Relaxed structures from a DFT study of Be on Al's site next to interstitial H in AlN (P63mc)

They can include metastable forms, forms that only their symmetry keeps from distorting, and reference structures, such as a clean host or a free molecule. Many lattices were held, and may come from another functional. Learned potentials proposed many of the starting structures, and made any amorphous part.

A supercell with the defect (79 Al, 1 Be, 1 H and 80 N atoms, charge -1, net moment 1 μB), relaxed in HSE06:
161
Lattice="-12.4285 0 0 6.2142 -5.3817 9.9579 -1.5536 13.4542 0" pbc="T T T"
Al -9.322 1.76 0.011
Al -10.873 4.48 -0.001
Al -12.426 7.182 0.002
Al -9.324 7.183 0.005
Al -10.875 9.887 0.046
Al -7.775 9.872 0.004
Al -4.661 9.87 -0.001
Al -1.546 9.873 0.004
Al -12.388 12.553 0.041
Al -9.362 12.552 0.041
Al -6.224 12.558 0.002
Al -3.098 12.558 0.002
H -9.322 -0.076 0.933
N -10.839 -0.927 1.947
N -7.803 -0.927 1.946
N -4.666 -0.901 1.903
N -1.547 -0.901 1.903
N -9.321 1.817 1.927
N -6.221 1.788 1.9
N -3.106 1.791 1.897
N 0.007 1.79 1.902
N -10.876 4.494 1.902
N -7.768 4.493 1.899
N -4.662 4.481 1.894
N -1.551 4.486 1.895
N -9.324 7.19 1.903
N -6.213 7.176 1.895
N -3.107 7.174 1.894
N 0.001 7.189 1.901
N -10.875 9.924 1.928
N -7.764 9.864 1.9
N -4.66 9.866 1.898
N -1.558 9.864 1.899
Al -10.863 0.867 2.501
Al -7.78 0.866 2.501
Al -4.666 0.893 2.486
Al -1.548 0.893 2.487
Al -9.322 3.602 2.497
Al -6.22 3.583 2.484
Al -3.105 3.586 2.482
Al 0.004 3.585 2.487
Al -10.877 6.293 2.488
Al -7.772 6.289 2.485
Al -4.661 6.277 2.481
Al -1.547 6.285 2.483
Al -9.346 9.009 2.487
Al -6.217 8.973 2.485
Al -3.104 8.971 2.484
Al 0.024 9.008 2.486
Be -10.875 11.642 2.544
Al -7.797 11.658 2.491
Al -4.66 11.662 2.486
Al -1.525 11.658 2.49
N -9.322 -1.796 4.353
N -6.208 -1.795 4.393
N -3.107 -1.792 4.388
N -0.007 -1.795 4.393
N -7.766 0.903 4.4
N -4.66 0.899 4.389
N -1.554 0.898 4.39
N 1.552 0.904 4.401
N -9.321 3.598 4.398
N -6.216 3.588 4.384
N -3.105 3.587 4.382
N -0.001 3.59 4.391
N -7.768 6.28 4.385
N -4.66 6.277 4.38
N -1.553 6.278 4.384
N 1.552 6.282 4.391
N -9.318 8.968 4.391
N -6.213 8.97 4.385
N -3.109 8.969 4.384
N -0.004 8.968 4.391
Al -7.791 -0.912 4.941
Al 1.576 -0.912 4.94
Al 1.553 9.892 4.944
Al -4.663 -0.898 4.977
Al -1.551 -0.899 4.977
Al -9.321 1.796 4.976
Al -6.216 1.793 4.979
Al -3.107 1.794 4.977
Al 0.001 1.793 4.979
Al -7.765 4.489 4.981
Al -4.661 4.482 4.969
Al -1.555 4.487 4.978
Al 1.552 4.49 4.981
Al -9.321 7.182 4.977
Al -6.215 7.177 4.971
Al -3.106 7.176 4.97
Al -0.001 7.182 4.976
Al -7.77 9.868 4.973
Al -4.661 9.867 4.974
Al -1.551 9.867 4.972
N -6.215 -3.588 6.873
N -3.107 -3.591 6.873
N 0.001 -3.588 6.872
N 3.107 -3.589 6.868
N -7.767 -0.897 6.867
N -4.658 -0.897 6.88
N -1.557 -0.897 6.881
N 1.553 -0.897 6.867
N -6.211 1.797 6.881
N -3.107 1.796 6.879
N -0.003 1.796 6.881
N 3.108 1.798 6.88
N -7.763 4.488 6.882
N -4.66 4.478 6.861
N -1.557 4.487 6.88
N 1.552 4.487 6.882
N -9.319 7.173 6.881
N -6.214 7.175 6.864
N -3.107 7.175 6.864
N -0.003 7.173 6.88
Al 3.107 -1.794 7.449
Al -6.218 -1.793 7.459
Al -3.108 -1.801 7.473
Al 0.004 -1.794 7.458
Al -7.766 0.894 7.458
Al -4.66 0.897 7.47
Al -1.556 0.897 7.469
Al 1.554 0.893 7.457
Al -6.208 3.592 7.475
Al -3.113 3.592 7.475
Al -0.003 3.591 7.469
Al 3.11 3.592 7.468
Al -7.759 6.284 7.478
Al -4.66 6.273 7.454
Al -1.562 6.284 7.477
Al 1.553 6.282 7.47
Al -6.217 8.966 7.463
Al -3.104 8.966 7.463
Al 0.003 8.972 7.46
Al 3.105 8.972 7.46
N -1.535 -4.481 9.35
N -4.661 6.25 9.324
N -4.68 -4.482 9.351
N 1.556 -4.484 9.364
N 4.658 -4.484 9.365
N -6.215 -1.793 9.365
N -3.108 -1.808 9.374
N 0.001 -1.792 9.364
N 3.108 -1.793 9.36
N -4.66 0.895 9.37
N -1.557 0.896 9.369
N 1.553 0.899 9.363
N 4.662 0.899 9.364
N -6.209 3.59 9.373
N -3.112 3.59 9.372
N -0.002 3.591 9.368
N 3.108 3.592 9.368
N -7.755 6.285 9.376
N -1.567 6.284 9.376
N 1.553 6.282 9.371
Al 1.554 -0.898 9.949
Al -6.214 -3.591 9.956
Al -0.001 -3.591 9.954
Al 3.107 -3.588 9.952
Al -1.557 -0.902 9.955
Al 4.661 -0.896 9.95
Al -0.002 1.795 9.953
Al 3.109 1.796 9.951
